1. Nb3TeCl7 [P-3m1], sheet, 2 layers: rVV10 IP 5.36 eV
2. tetragonal MoNbTiZn [P4mm]: SevenNet-l3i5 (machine-learned potential) formation energy per atom -0.17 eV per atom